Calculations on ruthenium thermal ALD on Ru(0001), metal precursor dicarbonyl(cyclopentadienyl)(ethyl)ruthenium(II), co-reactant H$_{2}$O (doses: 10 Pa for 2 s then 100 Pa for 10 s, with 5 s purges) with a mean-field microkinetic model on RPBE//rev-vdW-DF2 (worse than guessing on published processes) (remark: this model missed its lab check; the model has no sink for the precursor's carbon, so any that stays limits growth; no sign that the precursor is stable) yield a maximum deposition temperature within the ALD window, scanned from 50 to 400 °C of 400 °C.
With HSE06, we obtain for O-site Se in α-quartz silicon dioxide (net spin moment: 1 μB for charge -1, 0 μB for charge -2, metastable defect configuration for charge -1) (remark: one charge is never the lowest (negative U)) a mass-weighted displacement ΔQ between charge states -1 and -2 of 3.86 amu^½ Å and a peak atomic displacement for the -1/-2 charge-state pair of 0.32 angstrom.
Calculations on the ligand transfer F* + AlCl(CH3)2 → CH3* + AlFCl(CH3), which hands CH3 to a top In atom (originally bonded to 6 F) on (01-12) surface of InF$_{3}$ (surface area of 1.17 nm² per cell) with rev-vdW-DF2//r2SCAN+rVV10 (remark: not checked against measurements) yield an adsorption energy before reaction (negative if bound) of -1.95 eV, a ΔE$_{rxn}$ (separated reactants → separated products) of -0.58 eV, a ΔE from separated reactants to adsorbed products, prior to desorption of -2.05 eV and a desorption energy (E$_{des}$) of the gas-phase product of 1.47 eV.
With r2SCAN+rVV10, we obtain for Gd-substituted wurtzite Al$_{0.75}$Sc$_{0.25}$N (12.5% cation-site substitution) (fully relaxed, one Al$_{30}$Sc$_{12}$Gd$_{6}$N$_{48}$ SQS, uniform switching through the layered hexagonal (P6_3/mmc) structure) (remark: not checked against measurements) an energy barrier to polarisation reversal, ΔE$_{b}$ of 136.0 meV per formula unit and an E$_{reversed}$ − E$_{initial}$ (dopants fixed in place) of 10.4 meV per formula unit.
Calculations on the reaction Hthd → C11H19O2* + H* (in which further bonds part too; Hthd = 2,2,6,6-tetramethyl-3,5-heptanedione (enol)) on clean W(110) (A = 1.48 nm² per cell) with r2SCAN+rVV10 (remark: not checked against measurements; other bonds change too) yield a reaction energy to the adsorbed products, relative to the separated reactants of -3.73 eV.
With r2SCAN + Boltzmann transport with a constant mean free path, we obtain for BaAlGeF (No. 129) (r²SCAN geometry) (remark: this method missed its lab check; the mean Hall coefficient's sign depends on the scattering that is assumed; may not be converged; the bands' parts of the mean Hall coefficient nearly cancel, so unequal scattering could change even its sign; so anisotropic that a polycrystal's value can lie far from the mean; numerically unsure, as it hardly conducts in one direction) a low-field Hall coefficient R$_{0}$ for H ∥ a at T = 295 K of 54.8 ×10⁻¹⁰ m³/C, a R$_{H}$ (ordinary, B → 0, B ∥ c, T = 295 K, negative if electron-like) of 20.6 ×10⁻¹⁰ m³/C and an ordinary R$_{H}$ at 295 K (low-field limit, directional average, negative if electron-like) of 43.4 ×10⁻¹⁰ m³/C.
Calculations on Sn-doped polar orthorhombic ZrO$_{2}$ (Pca2₁) with Sn on 3.12% of cation sites (stress-free boundary conditions, one quasirandom Zr$_{31}$SnO$_{64}$ simulation cell, whole-cell polarization switching that swaps polar and spacer layers) with r2SCAN (remark: not checked against measurements; another path to the same state is lower) yield an energy barrier to polarisation reversal, ΔE$_{b}$ of 67.2 meV per formula unit.
Calculations on a Si monovacancy in tantalum disilicide (TaSi$_{2}$) (No. 180) with PBEsol + transition-state theory with r2SCAN vibrations (remark: the same calculation in r2SCAN missed its lab check on diffusion in compounds) yield a log10(D$_{defect}$,c / cm² s⁻¹) at 300 °C of -9.8.
With transition-state theory on optB88-vdW//r2SCAN+rVV10, we obtain for the reaction iPrOH → C3H7O* + H* (by C-H scission; iPrOH = isopropanol) on clean Mo(110) (cell footprint 1.12 nm², gas pressure set to 10 Pa) (remark: r2SCAN+rVV10 missed its lab check on sticking probabilities; with estimated vibrations) a log10[k(250 °C)/s⁻¹] for the adsorbed precursor state reacting of 7.0.
Calculations on N-site As in beta-silicon nitride (S = 1/2 center of charge +1 and roughly C3h symmetry, on the N site coordinated by 3 Si at 1.73 Å on average) with PBEsol on HSE06 geometries (remark: this charge is never the stable one) yield a spin population summed over all As atoms of 0.55 electrons, a spin population summed over all N atoms of 0.38 electrons and a spin population summed over all Si atoms of 0.07 electrons.
Calculations on antipolar Pbca Hf$_{0.5}$Zr$_{0.5}$O$_{2}$ co-doped with 6.25% La and 6.25% Ga on the cation sublattice and charge-compensated by 3.12% vacancies on the O sublattice (0 GPa, Hf$_{14}$Zr$_{14}$La$_{2}$Ga$_{2}$O$_{62}$ quasirandom supercell, single configuration) with r2SCAN+rVV10 yield a V per cation of 33.72 Å^3.
With DD-PBE0 on HSE06 geometries, we obtain for a Zn antisite on the Ga site next to O-site N in IGZO (InGaZnO$_{4}$) (No. 10) (Ga and Zn ordered in rows, charge +1, spin 1/2, on the O site with 2 Ga and 2 Zn at a mean 1.99 Å, about Cs symmetry, nucleus: O with 1 Ga at 1.88 Å and 3 Zn at 1.96 to 2.20 Å, 3.25 Å from the atom with the most spin, mean of 2 alike) (remark: this charge is never the stable one) an a$_{iso}$(¹⁷O) of -3.61 MHz, an A$_{dip}$(¹⁷O) (A∥ = A$_{iso}$ + 2A_dip) of -1.62 MHz, a ¹⁷O C$_{Q}$ of 2.85 MHz and a spin density integrated over the atom's Voronoi cell of 0.008 electrons.
Calculations on the gas-phase reaction Hf(N(CH3)2)3Cp + cyclo[CH2SiH2CH2SiH2] → Hf(CH2SiH2CH2SiH2N(CH3)2)(N(CH3)2)2Cp (second reactant: a molecular model of a carbosilane ring of two Si; surface modeled: a low-k organosilicate) with transition-state theory with Eckart tunneling on r2SCAN-D4//ωB97X-D3(BJ) (remark: not checked against measurements; another of the model's groups binds in the highest saddle, which may lie too low) yield a log10 rate constant (cm3 molecule-1 s-1, 100 °C, high-P limit) of -26.5, a log10 rate constant (cm3 molecule-1 s-1, 200 °C, high-P limit) of -24.7, a log10 rate constant (cm3 molecule-1 s-1, 300 °C, high-P limit) of -23.4 and a log10 rate constant (cm3 molecule-1 s-1, 400 °C, high-P limit) of -22.5.
With r2SCAN-D4/SMD//B3LYP-D4, we obtain for the aqueous HCl + Si(OH)$_{3}$(N(SiH$_{3}$)$_{2}$) reaction that gives SiCl(OH)$_{3}$ + SiH$_{3}$(NHSiH$_{3}$) (pure water as a continuum only, non-dissociated solutes at 1 mol/L) (remark: checked against only a few measurements) a Δ$_{r}$G(25 °C) of -33.7 kJ/mol.
Calculations on the reaction IrCp(CO)2* → IrCp(CO)* + CO* on Al/Ir-terminated IrAl(110) with rev-vdW-DF2 (remark: this method missed its lab check) yield an intrinsic activation energy of the surface step, from the adsorbed reactant of 0.27 eV and a TS energy vs. gas-phase reactant of -2.60 eV.
Calculations on the reaction O(surface) + 2 HF(g) → 2 F(surface) + H2O(g) on rearranged bare monoclinic HfO$_{2}$(001) after replacement of 2.8 O/nm² with 2 F each (surface area of 1.05 nm² per cell) with rev-vdW-DF2//r2SCAN+rVV10 (remark: not checked against measurements) yield a mean reaction energy between zero coverage and this coverage of -2.56 eV and an interval-averaged reaction energy (coverage from 0.9/nm² to the current coverage) of -2.41 eV.
With r2SCAN, we obtain for a free-standing [100] NW (diameter 1.2 nm) of tantalum phosphide (TaP) (No. 109) (24 atoms per unit cell, composition Ta$_{12}$P$_{12}$) (remark: magnetic here, unlike the bulk, perhaps spuriously; not relaxed again in its lowest spin state) an average bond length change upon relaxation from the ideal cut of -0.9 % and a maximum wire width measured from nucleus to nucleus of 11.6 angstrom.
Calculations on an individual niobium atom adsorbed on Si(111) whose outermost atoms are each terminated by one hydrogen atom (surface reaction allowed) with PBEsol (remark: the same calculation in r2SCAN+rVV10 missed its lab check; it reacts with the surface, and a lower structure may well be missing; the program warned about an electronic state) yield a binding energy relative to the free atom (positive = bound) of 4.72 eV.
Calculations on the elementary step CH$_{3}$NC(CH$_{3}$)NC* + O* → CH$_{2}$NC(CH$_{3}$)NC* + OH* on Ni(111) with harmonic transition-state theory on rev-vdW-DF2 (remark: this method missed its lab check on barriers) yield a lg(k$_{f}$/s⁻¹) at 200 °C, site-normalised, unit coverages of 0.8, a lg(k$_{f}$/s⁻¹) at 300 °C, site-normalised, unit coverages of 2.8, a lg(k$_{f}$/s⁻¹) at 400 °C, site-normalised, unit coverages of 4.2 and a lg(k$_{rev}$/s⁻¹) at 300 °C, site-normalised, unit coverages of 5.0.
With ωB97X-D3(BJ), we obtain for the transition state of the gas-phase reaction CoCp(CO)2 + SiH(NH2)3 → CoH(CO)2 + Si(NH2)3(cyclo[CHCHCHCHCH]) (singlet path; second reactant: a molecular model of a hydride on nitride; surface modeled: silicon nitride) (remark: another of the model's groups binds in the highest saddle, which may lie too low) a length of the breaking Co–C bond of 2.10 angstrom, a Mayer bond order for the Co-C bond being cleaved of 0.89, a length of the breaking Si–H bond of 2.83 angstrom, a Mayer bond order for the Si-H bond being cleaved of 0.00, an incipient Co–H bond distance of 1.49 angstrom and a Co–H Mayer bond order (forming bond) of 0.74.
With transition-state theory on HSE06-D3(BJ)//r2SCAN+rVV10, we obtain for the reaction Si2H6(g) → Si2H5* + H* (dissociative adsorption) at the two atoms of one dimer (bare Ge and bare Ge) on clean Si$_{0.75}$Ge$_{0.25}$(001)-(2×1) strained to Si (−1.0%) (A = 2.36 nm² per surface cell) (remark: r2SCAN+rVV10 missed its lab check on barriers; one random arrangement of the alloy) a log10(k/s⁻¹) from the adsorbed state at 800 °C of 9.2 and a log10(k/s⁻¹) from the adsorbed state at 1000 °C of 9.6.
With r2SCAN on r2SCAN+rVV10 geometries, we obtain for a C atom (in C3H7Cl2Si; bonded to 3 H and C) of the adsorbed product of the step O-H* + Si(nPr)Cl3 → O-Si(nPr)Cl2* + HCl on surface-hydroxylated (0001) α-Al$_{2}$O$_{3}$ (areal density of bridging OH = 15.3 nm⁻²) (surface concentration Γ = 0.73 nm⁻²) (remark: the product may have lower forms) a ground-state Bader charge of C of -0.02 e, a Q$_{Bader}$ of C (final state, incl. core-hole charge) of -1.10 e and an adsorbate Bader electron gain in the core-hole state (overstates charge transfer) of 0.08.
With LAK with a full core hole on r2SCAN geometries, we obtain for an O atom (of a hydroxyl; neighbours Zn at 1.96 Å (which has 4 O), Zn at 2.03 Å (5 O), Zn at 2.07 Å (5 O); H at 1.017 Å; 1.02 Å from the defect) at interstitial H (charge +1; as a hydroxyl; nearest metals Zn at 2.2 Å, Zn at 2.4 Å, Zn at 2.5 Å, In at 2.6 Å and In at 2.7 Å) in amorphous indium zinc oxide with an atomic In:Zn ratio of 1:1 (1 eV broadening, energies calibrated against the measured ZnO peak) (remark: not checked against measurements; a learned potential made the glass; includes a lasting rearrangement of the glass) an O K-edge absorption cross section at the 1st of 2 peaks of 0.79 Mb and a σ$_{peak}$ (O K-edge, 2nd of 2 peaks) of 1.46 Mb.
With HSE06+rVV10 on r2SCAN+rVV10 geometries, we obtain for one Ta atom on a free-standing pristine WSe$_{2}$ monolayer with the trigonal prismatic 1H structure (landing site, 81 atoms in the sheet supercell) a top filled electronic level, measured from the vacuum level on the side where the atom sits of -4.47 eV and a bottom empty electronic level, measured from the vacuum level on the side where the atom sits of -3.52 eV.